First-principles data

r2SCAN predicts that an O atom (bonded to 2 In, 1 Ga and 1 Zn; 3.95 Å from the defect) at an O vacancy holding one H (charge -1; as H on metal; the missing O was bonded to 4 In; nearest metals In at 1.9 Å, In at 2.0 Å, In at 2.5 Å, In at 2.7 Å and Ga at 3.6 Å) in amorphous InGaZnO4 of low density (5.53 g/cm³) (remark: not checked against measurements; a learned potential made the glass; metals trap two of the electrons, and in HSE06 such forms are almost never as stable as charge +1; includes a lasting rearrangement of the glass; without the cell's charged background, about 0.2 eV higher per unit of positive charge; with the core hole its sign may differ) has an O 1s binding energy shift without final-state effects, relative to the O average in the defect-free film of 0.01 eV and an initial-state contribution to the O 1s binding energy shift, referenced to the same atom with no defect present of -0.03 eV.